Computed values

crystal; space group; method; distance to the next valence band [eV]
Li4CrO5; C2/c; DFT (r2SCAN); 0.00